According to transition-state theory on rev-vdW-DF2//r2SCAN+rVV10, the reaction O-H* + Ru(acac)2(CO)2 → O-Ru(acac)(CO)2* + Hacac (Ru(acac)2(CO)2 = bis(acetylacetonato)dicarbonylruthenium) on amorphous Al2O3 with 7.2 OH per nm² (2.22 nm² cell, gas at 10 Pa) (remark: this method missed its lab check on sticking probabilities; one patch of a glass that a learned potential made; the slab has a lower form) has an activation energy for reaction out of the adsorbed state from the Arrhenius equation at 250 °C of 1.70 eV, a log10(k/s⁻¹) from the adsorbed state at 250 °C of -2.3, a log10(k_−1/s⁻¹) for the reverse step at 250 °C of 6.0 and a log10 of the reaction probability at 250 °C of -11.8.